According to r2SCAN+D3(BJ)-ATM, a beta-silver aluminium oxide(100) slab (5.3 Å thick film) has an ionisation energy of 5.7 eV. According to PBEsol, the (112̄0) face of iridium(III) fluoride (IrF₃) (space group R3̄c) (4.9 Å thick film) has an ionisation energy of 6.5 eV. At the LDA level, a two-dimensional (2D) nanosheet of InSiS₃ (space group P3̄1m) (number of layers: 3) shows an ionisation energy of 6.4 eV. According to LDA, a LaO₂(010) slab (space group C2/m) (4.1 Å thick film) has an ionisation energy of 4.2 eV. According to LDA, a sheet of NbOBr2 has an ionisation energy of 5.6 eV. According to r2SCAN, a LaYO₄(010) slab (space group Cm) (5.9 Å thick film) has an ionisation energy of 3.9 eV. According to r2SCAN, a RbBr₂Cl(010) slab (space group Cm) (7.7 Å thick film) has an ionisation energy of 6.1 eV. According to rSCAN, a sheet of InS has an ionisation energy of 6.7 eV. According to HSE06, the (100) surface of Ba2GaSnAs (space group P21/m) (7.5 Å film) has an ionisation energy of 3.1 eV. According to r2SCAN, the (11-20) surface of Ga4NP3 (space group P3m1) (9.2 Å film) has an ionisation energy of 5.5 eV. According to HISS, the (110) surface of CsSnSb (space group C2/m) (8.4 Å film) has an ionisation energy of 3.9 eV. According to PBEsol, a LiTiSi₂O₆(001) slab (space group C2/c) (7.4 Å thick film) (remark: doubtful) has an ionisation energy of 5.2 eV. According to PBEsol, a CaMgCu₂P₂(112̄0) slab (space group P3̄m1) (3.9 Å thick film) has an ionisation energy of 4.0 eV. According to HISS, the (100) surface of Rb2CdF2Cl2 (space group I4/mmm) (6.9 Å film) has an ionisation energy of 7.4 eV. According to HISS, a (100) film of AgBS2 (about 13 Å thick (on the ordered crystal's own axes), with O for the outermost S) has an ionisation energy of 6.7 eV. At the HSE06 level, the (100) surface of NaPSe3 (space group P-1) (11.8 Å film) shows an ionisation energy of 6.2 eV. At the HISS level, a two-dimensional (2D) nanosheet of In₂GaTeSe₂ (space group Cm) (1-layer) (remark: doubtful) shows an ionisation energy of 6.2 eV. According to rev-vdW-DF2, a two-dimensional (2D) nanosheet of magnesium wolframate (MgWO₄) (space group C2/c) (1-layer) has an ionisation energy of 8.6 eV. At the HISS+SOC level, the (110) face of tantalum(III) nitride (TaN) (space group I4₁md) (17.4 Å thick film) shows an ionisation energy of 3.0 eV. At the HSE06 level, a Sr₂HfTe₄(010) slab (space group Pbam) (13.1 Å thick film) shows an ionisation energy of 4.9 eV. At the r2SCAN level, a two-dimensional (2D) nanosheet of GeSiS₃ (space group P2₁/c) (1-layer) shows an ionisation energy of 6.1 eV. According to SCAN+rVV10, a SrSnF₆(001) slab (space group Fm3̄m) (13.1 Å thick film) has an ionisation energy of 9.4 eV. At the HSE06 level, a SrCa₂N₂(112̄0) slab (space group P3̄m1) (7.9 Å thick film) shows an ionisation energy of 3.0 eV. At the HISS level, the (11-20) surface of NaGeP (space group P63mc) (9.0 Å film) shows an ionisation energy of 4.2 eV. According to HISS+SOC, the (100) surface of In2GaAsSb2 (space group I-4m2) (6.6 Å film) has an ionisation energy of 5.1 eV. According to optB88-vdW, a sheet of CaO4Cl2 has an ionisation energy of 5.2 eV. According to PBEsol, a Ba₂HfO₄(001) slab (space group I4/mmm) (6.7 Å thick film) has an ionisation energy of 3.8 eV. At the HSE06 level, a (111)-oriented film of Sr₂Rh (approximately 8 Å thick, with Na on the outermost Sr sites) (remark: doubtful: the k-mesh, or the interpolation on it, may be too coarse) shows an ionisation energy of 3.1 eV. At the LDA level, an alpha-caesium perrhenate(001) slab (11.0 Å thick film) shows an ionisation energy of 7.6 eV. According to HSE12, the (100) surface of CrAsTe (space group Pca21) (12.6 Å film) has an ionisation energy of 5.4 eV. At the r2SCAN+D4 level, a two-dimensional (2D) nanosheet of CaS₂C₂O₆F₆ (space group R3̄) (1-layer) shows an ionisation energy of 8.4 eV. At the rVV10 level, a two-dimensional (2D) nanosheet of Hf₃Ti₂S₂Se₈ (space group C2/m) (1-layer) shows an ionisation energy of 5.6 eV.